| crystal | symmetry | case | theory | cubic forces at classical thermal displacements percent of harmonic | four phonon percent of heat carrying phonons scattering | tunnelling percent of conductivity |
|---|---|---|---|---|---|---|
| rutile-type PdF2 | - | calculated at 300 K | DFT-r2SCAN | 24 | 14 | 1 |
| InGeAsS | P3m1 | at 600 K | r²SCAN+rVV10 | 24 | 19 | 1 |